Simulation summary

gaseous WSF, name: fluorosulfidotungsten / binary-encounter-Bethe (BEB) theory on G0W0 levels//ωB97X-D3(BJ) (remark: not checked against measurements) / Maxwellian EII rate coefficient at kT_e = 2 eV: 4.5e-16 m³/s / Maxwellian EII rate coefficient at kT_e = 3 eV: 3.3e-15 m³/s / Maxwellian EII rate coefficient at kT_e = 5 eV: 1.9e-14 m³/s / Maxwellian EII rate coefficient at kT_e = 10 eV: 8.5e-14 m³/s
uncovered (0001) face of ruthenium, band of the wag of CH2 bonded to C and two Ru (mixed with the twist of CH2 bonded to C and two Ru; the higher in wavenumber of 2 such; one mode per cell) at the reacting site after the step Et* → CH2=CH2* + H* (earlier: Et is adsorbed alone), lateral cell size 1.0 nm² / r2SCAN+rVV10 (remark: the product may have lower forms) / contribution of the assigned motion to the band: 63 %
hydroxylated monoclinic HfO2 (-111) facet with 2.3 terminal OH and 2.3 μ-OH groups per nm², C atom (in C11H19O2; bonded to O and 2 C; one of 2 alike) of reacted 2,2,6,6-tetramethyl-3,5-heptanedione (enol) (split into C11H19O2 (on Hf) and H (on O)), adsorption density 0.57 nm⁻² / PBEsol ΔSCF on r2SCAN+rVV10 geometries (remark: not checked against measurements; other products may be lower) / core-level C 1s binding-energy shift (relative to C bonded to O and 2 C in gaseous Hthd, a mean over 2 such atoms): -0.40 eV
thermal ALD of Cu on Cu(111) from [Cu(Me-amd)]2, then B2H6, doses: 10 Pa for 2 s then 100 Pa for 10 s, with 5 s purges, Me-amd: N,N'-dimethylacetamidinate / a mean-field microkinetic model on rev-vdW-DF2 (worse than guessing on published processes) (remark: this model missed its lab check; the precursor already loosens a ligand as it lands; the model has no sink for the precursor's carbon, so any that stays limits growth; unlimited, CVD-like growth from an endless supply of gas, with solid B favoured) / net growth per cycle of copper at a deposition temperature of 200 °C: 160 atoms/nm² / net growth per cycle of copper at a deposition temperature of 400 °C: 240000 atoms/nm²
V at the coincidence interface of Cu(111) with bcc Ta(110), substituting on the most compressed Cu site, one solute atom per 0.78 nm², matched at 14:10 surface cells, rotated by 10.2°, Ta strained by 3.1% and -2.7% / r2SCAN (remark: not checked against measurements; an idealized interface, with no sites tried inside the Ta) / impurity segregation energy with respect to the substitutional position in bulk Cu (negative = attractive): 0.01 eV
hafnium nitride (HfN) (space group Fm-3m, #225), Sb interstitial (Sb_i) / r2SCAN (remark: not checked against measurements; it pushes an atom of N off its site) / Sb defect formation energy (reference: elemental bulk Sb): 12.58 eV
amorphous In-Ga-Zn-O (In:Ga:Zn = 2:1:2), O atom (bonded to 1 In and 3 Zn; 3.49 Å from the defect) at an O vacancy holding two H (charge +2; as one H on metal and a hydroxyl; the missing O was bonded to 3 In and 1 Zn; nearest metals Zn at 1.9 Å, In at 2.1 Å, In at 2.2 Å, Ga at 3.7 Å and In at 3.8 Å) / r2SCAN (remark: not checked against measurements; a learned potential made the glass; without the cell's charged background, about 0.2 eV higher per unit of positive charge; with the core hole its sign may differ) / initial-state ΔBE(O 1s) vs. the O mean in the defect-free film: 0.12 eV / initial-state O 1s core-level shift (CLS) from the same atom's binding energy in the pristine structure: -0.19 eV
aqueous cleavage of the Ti-N bond of Ti(NH2)3-NHTi(NH2)3 (a cluster model of a nitrogen-rich nitride of Ti) by OH⁻, 3 more waters included explicitly, 1 mol dm⁻³ etchant, proceeds by hydrolysis / ωB97M-V/C-PCM//B3LYP-D4 (remark: this method missed its lab check; the change with temperature is unreliable; the metal has fewer neighbors than in many solids, so may react far more easily than its film; the metal may hold too few waters; ωB97M-V's barriers on metals are below measured ones; forms with a further bridge, which can be much lower, were left out) / base-10 logarithm of the per-bond Eyring rate in s⁻¹ at 80 °C and an etchant concentration of 1 mol L⁻¹: 8.6
protonolysis reaction Nb(CH3)3Cl2(g) + CH3OH(g) → Nb(CH3O)(CH3)3Cl(g) + HCl(g) / CCSD(T)//ωB97X-D3(BJ) (remark: the same calculation in ωB97M-V missed its lab check on activation energies; its basis overbinds saddles with such heavy atoms, so the barrier is probably too low) / singlet TS enthalpy relative to isolated reactants (T = 298 K): 15.9 kJ/mol
elementary step SiCl4* → SiCl3* + Cl* on the Si-terminated (10-12) surface of TaSi2 at a preadsorbed Si coverage of 11.8 nm⁻², simulation cell of 1.53 nm² in the surface plane / rev-vdW-DF2 (remark: DFT didn't follow the whole path) / d(Si–Cl) at the transition state for the bond being cleaved: 2.25 Å / transition-state imaginary-mode wavenumber with immobile slab atoms, sign dropped: 41 1/cm / net Bader charge of the adsorbate at the transition state: -0.52 e / ZPE correction to E_a,fwd: -0.03 eV
β-Si3N4(0001) with 6.0 NH2 and 6.0 NH per nm², etch step (*N)2(*NH)Si(NH2) + HCl(g) + H2O(g) → (*N)2(*NH)SiCl + H2O(g) + NH3(g) (HCl replacing NH2, with H2O as the proton's relay), 1.50 nm² cell / transition-state theory on HSE06-D3(BJ)//r2SCAN+rVV10 (remark: r2SCAN+rVV10 missed its lab check on barriers; a higher saddle may lie on the way; the saddle covers only a later part of the step) / log10 of the rate constant (s⁻¹) from the adsorbed state at 25 °C: -23.2 / log10 of the rate constant (s⁻¹) from the adsorbed state at 250 °C: -7.3 / log10 of the rate constant (s⁻¹) from the adsorbed state at 600 °C: 1.2
MoO2I2 adsorbed on the Mo(321) surface precovered with 10.8 × 10^14 H atoms/cm², simulation cell of 1.11 nm² in the surface plane / optB88-vdW//rev-vdW-DF2 (remark: the same calculation in rev-vdW-DF2 missed its lab check on clean surfaces; the layer rearranges into a higher form than its reference, and a lower one may exist; it may split as it lands) / adsorption energy E_ads (negative = bound): -5.03 eV / adsorption energy difference from the bare surface (positive if weaker): 1.86 eV
gas-phase DEA channel HfCl3(OAc) + e⁻ → HfCl3 + OAc⁻ / CCSD(T)//ωB97X-D3(BJ) (remark: not checked against measurements) / thermochemical threshold at 0 K: 2.54 eV
argutite (germanium dioxide), Rh substituting for Ge (Rh_Ge), charge 0, spin 1/2, about D2h symmetry, nucleus: Ge with 6 O at 1.86 to 1.92 Å, 2.9 Å from the atom with the most spin, mean of 2 alike / PBEsol on HSE06 geometries / ⁷³Ge NQCC (eQV_zz/h): -19.8 MHz / local spin population from Voronoi analysis: -0.001 electrons
amorphous gallium zinc oxide with an atomic Ga:Zn ratio of 2:1, Ga atom (neighbours O at 1.82, 1.83, 1.88 and 1.89 Å; nearest metal Zn at 2.85 Å; 3.8 Å from the defect) at interstitial H (charge +1; as a hydroxyl; nearest metals Ga at 2.3 Å, Zn at 2.6 Å, Zn at 2.6 Å, Ga at 3.0 Å and Zn at 3.3 Å) / HSE06 on r2SCAN geometries (remark: such values missed their lab check; a learned potential made the glass) / ⁷¹Ga quadrupolar coupling constant C_Q: 15.0 MHz / η_Q: 0.80
Zn(C2H5)2Cl(a) + WO2Cl(a) → WO2(C2H5)Cl(a) + Zn(C2H5)Cl(a) on a W(110) surface / harmonic transition-state theory on rev-vdW-DF2 (remark: this method missed its lab check on barriers; a bond is so stretched that an adsorbate may be little more than its pieces; the barrier may be far too high, as the path may not begin at the reactant's lowest pose; the path may not begin at the reactant's pose; only an estimate, as no saddle converged; a reactant or product has no intact minimum) / log₁₀(k_1/s⁻¹), forward step, per site with θ = 1 for each adsorbed reactant, T = 200 °C: 9.6 / log₁₀(k_1/s⁻¹), forward step, per site with θ = 1 for each adsorbed reactant, T = 300 °C: 10.1 / log₁₀(k_1/s⁻¹), forward step, per site with θ = 1 for each adsorbed reactant, T = 400 °C: 10.5
Zn4SeS3 (space group P-43m), Co on Zn's site, an ordered alloy / HSE06 (remark: less sure for a partly filled d or f shell; the host's gap may be too narrow; this method missed its lab check) / (-1/0) level relative to the valence band maximum: 2.82 eV / (-1/0) level's depth below the conduction band minimum: 0.22 eV
isolated slab with 6 metal-atom layers built from bulk P42/nmc Hf0.5Zr0.5O2 in the (101) orientation, indexed on a 3.6 × 3.6 × 5.2 Å cell, Hf and Zr in alternate planes, with 2 H2O taken up on each face, doped with 2 N for O and 1 O vacancy per 45 Å² cell, dopants in the outermost cation layer at the face with the higher vacuum level before doping / PBEsol on r2SCAN+rVV10 geometries (remark: not checked against measurements) / E_sol (NH3 in, H2O out): 1.212 eV per N
cluster of 2 Bi atoms on a single layer of 1T-SnS2, unreacted on the surface / PBEsol (remark: the same calculation in r2SCAN+rVV10 missed its lab check) / ΔE(upright or heaped − flat-lying): 0.49 eV
cubic strontium titanate, Ce substituting for Ti (Ce_Ti) / DD-RSH-CAM / d_min(Ce–O), q = 0: 2.13 Å / off-center distance of the Ce dopant, charge state 0: 0.00 Å
InN(0001) surface with spectator H adatoms away from the reaction site, reaction OH* + H* → H2O(g) (recombinative desorption) at two neighbouring top atoms (In-OH and In-H), H adatoms at 0.75 per surface atom, 1.30 nm² cell / RPBE//r2SCAN+rVV10 (remark: not checked against measurements; the surface rearranged as it relaxed) / reaction energy with products at infinite separation: 0.67 eV
zircon (ZrSiO4), pair made of the H interstitial and the H interstitial (H_i–H_i), charge 0, C2 symmetry, local vibrational mode: the highest of 2, mainly a stretch of H-H / r2SCAN / harmonic isotopic wavenumber shift for H → D substitution at both H sites of the defect: -1297.1 1/cm / ratio of harmonic wavenumbers before and after replacing both H atoms in the defect with deuterium: 1.414
diamond cubic silicon, pair made of a Zn substitutional and an In substitutional (Zn_Si–In_Si), net magnetization 1 μB (q = 0), 0 μB (q = -1) / DD-r2SCAN (remark: depends on the cell's size) / (-1/0) level relative to the valence band maximum: 0.25 eV / (-1/0) level's depth below the conduction band minimum: 0.90 eV
Si(CH3)(NH2)2-NHSiH3 + NH4⁺/F⁻ (aqueous Si–N cleavage, SiCN cluster model), microsolvated by 3 additional H2O, c(preassociated etchant) = 1 mol/L, competing associative path, not the lowest path found / LC-ωPBE-D3(BJ)/SMD//B3LYP-D4 (remark: this method missed its lab check; ωB97M-V's Si-N barriers are far below those from measured etch rates) / effective activation Gibbs energy at 25 °C (maximum rise above the lowest preceding minimum, reactants included): 78.0 kJ/mol
SiO2 on Si(001), Si atom (bonded to 3 Si at 2.34 to 2.39 Å and 1 P at 2.35 Å; bonded to the added P; 2.4 Å into the Si from the interface) at P on Si's site with added H (charge +2; 2.7 Å into the Si from the interface) in a stack / r2SCAN ΔSCF on HSE06 geometries (remark: atoms' shifts narrowly missed their lab check; one small model of the interface; the frozen core made Si's shifts 12% too large in test molecules) / Si 2p chemical shift relative to the same atom in the absence of the defect: 1.15 eV
amorphous In-Ga-Zn-O (In:Ga:Zn = 5:1:3), O atom (neighbours Zn at 1.90 Å (which has 4 O), Zn at 2.01 Å (4 O), Zn at 2.03 Å (4 O), In at 2.29 Å (5 O); 3.36 Å from the defect) at an O vacancy (charge +2; the missing O was bonded to 2 In and 2 Zn; nearest metals In at 2.1 Å, Zn at 2.4 Å, In at 2.6 Å, Zn at 2.8 Å and Zn at 2.8 Å), 1 eV line broadening, absolute energy scale set by the measured peak of ZnO / r2SCAN with half a core hole (remark: not checked against measurements; a learned potential made the glass; includes a lasting rearrangement of the glass) / σ_peak (O K-edge absorption, 1st of 4 peaks): 1.20 Mb / maximum cross-section σ_max of O K-edge absorption peak 2 of 4: 0.96 Mb / σ_peak (O K-edge XAS, peak 3 of 4): 0.60 Mb / O K-edge XAS intensity at the top of peak 4 of 4 (as a cross section): 0.46 Mb
parallel-plate capacitor of wurtzite-type Al0.67Sc0.33N(0001) with both Pt(111) plates grounded, 8 cation planes thick, ordered alloy with zigzag chains of the rarer cation, fcc Pt strained to fit the film, abrupt single-domain model, with Nb in place of the metal of the electrode's first plane at its top interface, polarized away from the top interface, planes counted from the interface that the polarization points away from / r2SCAN+rVV10 (remark: not checked against measurements; an electrode reconstructed) / local cation–anion polar displacement normal to the interface at cation plane 1: 0.61 Å / local cation–anion polar displacement normal to the interface at cation plane 2: 0.53 Å / local cation–anion polar displacement normal to the interface at cation plane 3: 0.54 Å / local cation–anion polar displacement normal to the interface at cation plane 4: 0.55 Å / local cation–anion polar displacement normal to the interface at cation plane 5: 0.54 Å / local cation–anion polar displacement normal to the interface at cation plane 6: 0.54 Å
InGaZnO4 (amorphous, low density, 4.75 g/cm³), In atom (neighbours O at 2.07, 2.14 and 2.14 Å; nearest metal In at 3.11 Å; 2.99 Å from the defect) with the most spin in its sphere at an O vacancy holding one H (charge 0; as H on metal; the missing O was bonded to 2 In and 1 Ga; nearest metals Ga at 1.8 Å, In at 2.3 Å, Zn at 2.9 Å, In at 3.0 Å and Ga at 3.1 Å) / r2SCAN (remark: a learned potential made the glass; this form is never the stable one in HSE06) / N_s↑ − N_s↓ in the atom's PAW sphere: 0.229 electrons / p spin population ρ_p inside the atom's PAW sphere: 0.090 electrons / local d spin magnetization in the PAW sphere: 0.000 electrons
protonolysis reaction TiCl4(g) + HBr(g) → TiBrCl3(g) + HCl(g) / ωB97M-V//ωB97X-D3(BJ) / ratio of the Eckart tunneling-corrected to the uncorrected rate constant for the highest TS at 100 °C: 1.2 / ratio of the Eckart tunneling-corrected to the uncorrected rate constant for the highest TS at 200 °C: 1.1 / ratio of the Eckart tunneling-corrected to the uncorrected rate constant for the highest TS at 300 °C: 1.1 / ratio of the Eckart tunneling-corrected to the uncorrected rate constant for the highest TS at 400 °C: 1
a C dangling bond (backed by three C) near the interface of SiO2 on diamond(111), 0.7 Å into the diamond from interface 1, total charge 0, reaction: C• + H2O → C-OH + H / r2SCAN + harmonic transition-state theory (remark: one path at one site in one model; an end point may not be fully relaxed; only H's modes are counted; no tunnelling; not checked against measurements) / hydrogen/deuterium rate ratio of the forward reaction at 125 °C: 8.1 / hydrogen/deuterium rate ratio of the forward reaction at 400 °C: 3.4 / reverse H/D kinetic isotope effect at 125 °C: 1.3 / reverse H/D kinetic isotope effect at 400 °C: 1.4
substitutional Re on the Ir site in amorphous Ir45Ta55, unweighted average over sites / PBEsol on r2SCAN geometries (remark: not checked against measurements; a learned potential made the glass; only 2 sites gave a value) / substitutional defect formation energy (bulk Re and bulk Ir reservoirs): 0.92 eV
(101)-oriented α-cristobalite SiO2 with surface concentrations of 2.4 × 10¹⁴ OSi(CH3)3/cm² and 2.4 × 10¹⁴ OH/cm², C atom (in a molecule with no bond to the surface; bonded to 3 H and C; one of 6 alike) of intact adsorbed Mo(NtBu)2(NMe2)2, adsorption density 0.61 nm⁻² / HSE06 ΔSCF on r2SCAN+rVV10 geometries (remark: not checked against measurements; one of several forms of this termination) / core-level C 1s binding-energy shift (relative to C bonded to 3 H and C in gaseous Mo(NtBu)2(NMe2)2): -0.60 eV